Calculated properties

formula; space group; case; theory; remark; result
TiSb2O7; P21212; spin-restricted; r2SCAN+rVV10; -; E_f -2.04 eV/atom
TaB6; P63/mmc; -; r2SCAN; -; "ρ 7.38 g/cm³; energy above the convex hull of competing phases 380 meV/atom; cohesive energy 6.41 eV/atom; D(EF) 0.34 per eV per atom"
Ir3PaB2; P4/mmm; -; r2SCAN; -; calculated E_gap 0.00 eV
TaNi2Si; Pmc21; -; r2SCAN; -; volume 12.3 Å³ per atom
Be2InSi2N5; P21; -; r2SCAN; -; E_f -1.05 eV/atom
Cu2NiWS5; P1; -; r2SCAN+rVV10; -; "ρ 5.50 g/cm³; energy above the convex hull of competing phases 105 meV/atom; cohesive energy 4.55 eV/atom; D(EF) 0.52 per eV per atom"
MnMoSb2; P3m1; -; r2SCAN+rVV10; the magnetic order is undecided; "maximum atomic magnetic moment μ_max 4.02 Bohr magnetons; spontaneous magnetization 0.48 T; absolute value of the spin polarization at EF 3 %; energy gain of the FM state over the most stable alternative spin configuration 4 meV per magnetic atom"
Mo3O5; P-1; -; r2SCAN+U; -; "maximum atomic magnetic moment μ_max 1.68 Bohr magnetons; spontaneous magnetization 0.00 T"